Computed values

Compound, Case, Theory, Remark, "ΔBE (Si 2p, same atom, with defect minus without) [eV]"
SiO2 on Si(111), "Si atom (bonded to 1 F at 1.61 Å, 2 O at 1.63 Å and 1 Si at 2.32 Å; bonded to the added F; 1.3 Å into the amorphous SiO2 from the interface) at a Si dangling bond (backed by two O and one Si) with added F (charge 0; 1.6 Å into the amorphous SiO2 from the interface) in a stack", r2SCAN ΔSCF on HSE06 geometries, atoms' shifts narrowly missed their lab check; one small model of the interface; the frozen core made Si's shifts 12% too large in test molecules, 0.99